DFT results

When solid C10H24Cl2GeN6 (SMILES CN(C)C(=[N][Ge]([Cl])([Cl])[N]=C(N(C)C)N(C)C)N(C)C) (molecular solid, P21/c, 4 f.u. per primitive cell) is calculated with PBE0-D4//rev-vdW-DF2 (remark: the same calculation in rev-vdW-DF2 missed its lab check on differences between like compounds; melting and decomposition are ignored), the log10 of the vapor pressure in Pa (25 °C) is -2.8, the log10 of the vapor pressure in Pa (125 °C) is 2.4, the log10 of the vapor pressure in Pa (175 °C) is 4.1, the log10 of the vapor pressure in Pa (225 °C) is 5.4 and the sublimation temperature at a vapor pressure of 1 Torr is 392 K.